{"formula": "interstitial Cl in amorphous In-Ga-Zn oxide (In:Ga:Zn = 5:1:3)", "case": "mean over sites", "xc": "HSE06 + transition-state theory with r2SCAN prefactors", "remark": "a learned potential made the glass; not checked against measurements; a lower hop is often missed; one hop doesn't show how mobile it is", "log10 of the lowest-barrier hop's rate per second (charge -1, Cl moves to another place, at 100 °C)": -8.1, "log10 of the lowest-barrier hop's rate per second (charge -1, Cl moves to another place, at 250 °C)": -1.9, "log10 of the lowest-barrier hop's rate per second (charge -1, Cl moves to another place, at 400 °C)": 1.6}
{"formula": "a-In-Ga-Zn-O (In:Ga:Zn = 2:1:1) containing an O_i defect", "case": "mean of the values at the individual sites", "xc": "HSE06 (relaxed in HSE06) + transition-state theory with r2SCAN prefactors", "remark": "a learned potential made the glass; not checked against measurements; it may sooner change its charge at most sites; a lower hop is often missed; leaves out hops that are too fast for the theory, which lowers the mean", "log10 of the lowest-barrier hop's rate per second (charge -2, the spare oxide ion moves on, at 400 °C)": 6.0}
{"formula": "molecular N2 interstitial defect in a-Ga2O3", "case": "mean of void-adjacent sites", "xc": "HSE06 + transition-state theory with r2SCAN prefactors", "remark": "a learned potential made the glass; not checked against measurements; a lower hop is often missed; one hop doesn't show how mobile it is", "log10 of the lowest-barrier hop's rate per second (charge 0, N2 moves to another place, at 100 °C)": -27.4, "log10 of the lowest-barrier hop's rate per second (charge 0, N2 moves to another place, at 250 °C)": -16.1, "log10 of the lowest-barrier hop's rate per second (charge 0, N2 moves to another place, at 400 °C)": -9.8}
{"formula": "interstitial H in amorphous In2O3", "case": "mean over sites", "xc": "DD-PBE0 + transition-state theory with r2SCAN prefactors", "remark": "a learned potential made the glass; not checked against measurements; in r2SCAN it would probably ionise first at some sites; a larger cell would probably lower r2SCAN's barrier at some sites", "log10 of the lowest-barrier hop's rate per second (charge -1, H moves among the metals, at 100 °C)": 3.4, "log10 of the lowest-barrier hop's rate per second (charge -1, H moves among the metals, at 250 °C)": 6.2, "log10 of the lowest-barrier hop's rate per second (charge -1, H moves among the metals, at 400 °C)": 7.7}
{"formula": "an interstitial O2 molecule in amorphous In-Ga-Zn oxide (In:Ga:Zn = 1:1:2)", "case": "mean over sites beside voids", "xc": "DD-PBE0 + transition-state theory with r2SCAN prefactors", "remark": "a learned potential made the glass; not checked against measurements; it may sooner change its charge at most sites; a lower hop is often missed; one hop doesn't show how mobile it is", "log10 of the lowest-barrier hop's rate per second (charge 0, O2 moves to another place, at 100 °C)": -12.3, "log10 of the lowest-barrier hop's rate per second (charge 0, O2 moves to another place, at 250 °C)": -5.3, "log10 of the lowest-barrier hop's rate per second (charge 0, O2 moves to another place, at 400 °C)": -1.4}
{"formula": "interstitial H in amorphous In-Hf-Zn oxide (In:Hf:Zn = 3:1:2)", "case": "mean over sites", "xc": "DD-PBE0 + transition-state theory with r2SCAN prefactors", "remark": "a learned potential made the glass; not checked against measurements; leaves out hops that are too fast for the theory, which lowers the mean", "log10 of the lowest-barrier hop's rate per second (charge +1, the proton moves to another O, at 400 °C)": 8.5}
{"formula": "F at an interstitial site in amorphous In-Ga oxide (In:Ga = 1:1 at. ratio)", "case": "mean of the values at the individual sites", "xc": "r2SCAN + transition-state theory", "remark": "a learned potential made the glass; not checked against measurements; a lower hop is often missed; one hop doesn't show how mobile it is", "log10 of the lowest-barrier hop's rate per second (charge -1, F moves to another place, at 100 °C)": -0.6, "log10 of the lowest-barrier hop's rate per second (charge -1, F moves to another place, at 250 °C)": 3.2, "log10 of the lowest-barrier hop's rate per second (charge -1, F moves to another place, at 400 °C)": 5.4}
{"formula": "interstitial H in amorphous In-Si oxide (In:Si = 14:1)", "case": "mean over sites", "xc": "DD-PBE0 + transition-state theory with r2SCAN prefactors", "remark": "a learned potential made the glass; not checked against measurements; in r2SCAN it would probably ionise first at some sites", "log10 of the lowest-barrier hop's rate per second (charge -1, H moves among the metals, at 100 °C)": 2.1, "log10 of the lowest-barrier hop's rate per second (charge -1, H moves among the metals, at 250 °C)": 5.3, "log10 of the lowest-barrier hop's rate per second (charge -1, H moves among the metals, at 400 °C)": 7.1}
{"formula": "a-In-Sn-Zn-O (In:Sn:Zn = 1:1:1) containing an H_i defect", "case": "mean of the values at the individual sites", "xc": "HSE06 + transition-state theory with r2SCAN prefactors", "remark": "a learned potential made the glass; not checked against measurements; only 5 of 18 sites gave a value; a larger cell would probably lower r2SCAN's barrier at some sites", "log10 of the lowest-barrier hop's rate per second (charge -1, from H on metal to a hydroxyl, at 100 °C)": 5.4, "log10 of the lowest-barrier hop's rate per second (charge -1, from H on metal to a hydroxyl, at 250 °C)": 7.5, "log10 of the lowest-barrier hop's rate per second (charge -1, from H on metal to a hydroxyl, at 400 °C)": 8.8}
{"formula": "an interstitial N2 molecule in amorphous In-Ga-Zn oxide (In:Ga:Zn = 2:1:2)", "case": "mean over sites beside voids", "xc": "DD-PBE0 + transition-state theory with r2SCAN prefactors", "remark": "a learned potential made the glass; not checked against measurements; a lower hop is often missed; one hop doesn't show how mobile it is", "log10 of the lowest-barrier hop's rate per second (charge 0, N2 moves to another place, at 100 °C)": -4.0, "log10 of the lowest-barrier hop's rate per second (charge 0, N2 moves to another place, at 250 °C)": 0.6, "log10 of the lowest-barrier hop's rate per second (charge 0, N2 moves to another place, at 400 °C)": 3.1}
{"formula": "a-In-Ga-Zn-O (In:Ga:Zn = 1:3:2) containing an O_i defect", "case": "mean of the values at the individual sites", "xc": "r2SCAN + transition-state theory", "remark": "a learned potential made the glass; not checked against measurements; it may sooner change its charge at some sites; a lower hop is often missed", "log10 of the lowest-barrier hop's rate per second (charge -2, the spare oxide ion moves on, at 100 °C)": 0.3, "log10 of the lowest-barrier hop's rate per second (charge -2, the spare oxide ion moves on, at 250 °C)": 3.9, "log10 of the lowest-barrier hop's rate per second (charge -2, the spare oxide ion moves on, at 400 °C)": 5.9}
{"formula": "O vacancy in amorphous In–Ga–Zn–O with a cation ratio In:Ga:Zn of 5:1:6", "case": "mean of the values at the individual sites", "xc": "HSE06 + transition-state theory with r2SCAN prefactors", "remark": "a learned potential made the glass; not checked against measurements; leaves out hops that are too fast for the theory, which lowers the mean", "log10 of the lowest-barrier hop's rate per second (charge +2, the vacancy moves, at 250 °C)": 7.8, "log10 of the lowest-barrier hop's rate per second (charge +2, the vacancy moves, at 400 °C)": 8.9}